Cu2Al2Se2TeS in P1 was studied in PBEsol+D3(BJ) (remark: doubtful: it includes the strain energy of another functional's geometry), where its ΔE_mix vs. Cc CuAlSeTe and Cc CuAlSeS equals 14.83 meV/atom.